Task: estimate the r2SCAN result for a (010) slab of Pd₂B (#58) (12.7 Å thick film).
Answer: density of states within about 0.2 eV of the Fermi level 0.294 states/eV per atom

Task: estimate the r2SCAN result for a (010) slab of Ta₄W₃ (#8) (6.4 Å thick film).
Answer: surface energy 3.6 J/m²

Task: estimate the rVV10 result for Br substituting for Se (site 2 of 3) in Pt5Se6Te4 (P-1) (1 in 12).
Answer: density of states within about 0.4 eV of the Fermi level 0.391 states/eV per atom

Q: What does HSE06 give for MgCo₂B₂ (#139)?
A: The computed band gap is 0.0 eV.

Q: What does r2SCAN give for a neutral germanium vacancy (site 4 of 5) in SnGe₅ (#4) (periodic cell with 24 atoms)?
A: The mean outward shift of the defect site's first shell of neighbours is 0.241 Å and the largest shift of a host atom is 0.994 Å.

Q: What does HSE06 give for Ba₂SH₂ (#164)?
A: The computed widest gap near the Fermi level is 3.075 eV and the computed gap between filled and empty levels is 3.075 eV.

Q: What does PBEsol give for Sc₃ZnN (#167)?
A: The volume is 16 Å³ per atom.

Task: estimate the r2SCAN result for the (001) surface of SrPd4Si2 (P42/mnm) (9.4 Å film).
Answer: surface energy 1.4 J/m²

Task: estimate the PBEsol result for a (001) slab of La₂IrRhB₂N₂ (#115) (22.5 Å thick film).
Answer: density of states within about 0.2 eV of the Fermi level 0.256 states/eV per atom

Task: estimate the LAK result for a (101) slab of SrB₂C₂ (#140) (8.9 Å thick film) (remark: doubtful: it includes the strain energy of another functional's geometry).
Answer: surface energy 1.2 J/m²

Q: What does r2SCAN give for Cu₇IrAl₈O₁₆ (#12) (closely spaced impurity pair) (remark: doubtful: the reference from which the result counts may be unsound)?
A: The interaction energy of the pair (negative for attraction) is -1.476 eV.

Q: What does rVV10 give for a neutral sulfur vacancy in Mo₂SSe₂Te (#187) (periodic cell with 36 atoms)?
A: The computed gap between filled and empty levels is 0.000 eV.

Task: estimate the r²SCAN+rVV10 result for an ultrathin sheet of CrPO₅.
Answer: computed widest gap near the Fermi level 1.994 eV and computed gap between filled and empty levels 1.994 eV

Task: estimate the r2SCAN result for the (110) surface of Ti5S4 (I4/m) (13.2 Å film).
Answer: surface energy 0.7 J/m²

Task: estimate the HSE06 result for Sb substituting for Se in a sheet of In2S2Se (25% Sb) (remark: doubtful: the moment doesn't fit the electron count, so bands are partly filled on this k-mesh).
Answer: computed gap between filled and empty levels 0.000 eV, net spin moment of the cell 1.5 μB and largest spin moment on one atom 0.464 μB

Q: What does PBEsol give for the (100) surface of CoGaGe (P4/nmm) (9.8 Å film)?
A: The mean distance to the nearest neighbour is 2.360 Å, the distance between the film's outermost nuclei is 8.304 Å and the shortest distance between two atoms is 2.277 Å.

Task: estimate the rVV10 result for a phosphorus-for-sulfur substitution (site 3 of 3) in TaMo₃S₆Se₂ (#187) (1/18 substitution).
Answer: density of states within about 0.4 eV of the Fermi level 0.315 states/eV per atom

Q: What does HISS give for a (101) slab of scheelite-type calcium molybdate (14.2 Å thick film) (remark: doubtful: it includes the strain energy of another functional's geometry)?
A: The surface energy is 0.6 J/m².

Task: estimate the HSE06 result for MgZn₂SeTe₂ (#156).
Answer: computed widest gap near the Fermi level 1.532 eV and computed gap between filled and empty levels 1.532 eV

Task: estimate the mBEEF result for the (010) surface of Au3In4Sb2 (Immm) (4.7 Å film) (remark: doubtful: it includes the strain energy of another functional's geometry).
Answer: surface energy 0.4 J/m²

Q: What does optB88-vdW give for a niobium-for-titanium substitution in Hf₃TiAs₄ (#156) (1/4 substitution) (remark: doubtful: it includes the strain energy of another functional's geometry)?
A: The substitution energy is 1.0 eV.

Task: estimate the CAM-B3LYP result for CdZn2O3 (P21).
Answer: computed widest gap near the Fermi level 4.904 eV and computed gap between filled and empty levels 4.904 eV

Task: estimate the HSE06 result for Al substituting for W (10-fold site) in NbWS3Te (Pmm2) (1 in 4).
Answer: density of states within about 0.4 eV of the Fermi level 0.260 states/eV per atom

Q: What does r2SCAN give for the neutral hydrogen interstitial in Ge₇S₃Se₄ (#8) (periodic cell with 42 atoms)?
A: The computed gap between filled and empty levels is 0.000 eV.

Q: What does PBEsol give for a (0001)-oriented slab of Co₂AlGe₂ (approximately 9 Å thick, indexed in the unit cell of the ordered structure)?
A: The work function is 4.7 eV.

Q: What does HSE06 give for Sc₃Te₄ (#2)?
A: The density of states within about 0.4 eV of the Fermi level is 0.367 states/eV per atom.

Q: What does r2SCAN give for neutral antisite vanadium on the ruthenium sublattice in V₂MoRu (#123) (periodic cell with 32 atoms)?
A: The mean outward shift of the defect site's first shell of neighbours is -0.012 Å and the largest shift of a host atom is 0.012 Å.

Q: What does TPSS give for an ultrathin sheet of GeSe (germanium monoselenide) (#166) (3-layer slab)?
A: The mean electron mass is 0.28 electron masses.

Task: estimate the r²SCAN+D3(BJ) result for a (11-20) slab of Ca₂NCl (calcium nitride chloride) (#194) (5.4 Å thick film) (remark: doubtful: the result may owe much to the strain of another method's geometry).
Answer: electron affinity 1.9 eV

Q: What does r²SCAN+SOC give for Y₂Pt₄InAl (#164)?
A: The density of states within about 0.2 eV of the Fermi level is 0.506 states/eV per atom.

Task: estimate the r2SCAN result for a zinc-for-indium substitution (site 4 of 4) in In₆P₅As (#25) (1/12 substitution).
Answer: lattice constant a 4.166 Å, lattice constant b 12.56 Å, lattice constant c 5.879 Å, mean distance from the doped site to its 4 nearest neighbours 2.425 Å and change in volume per atom -2.130 %

Task: estimate the HSE06 result for a (110)-oriented slab of MgMnAu₂ (approx. thickness 9 Å, Zn instead of the outermost Mg).
Answer: computed band gap 0.0 eV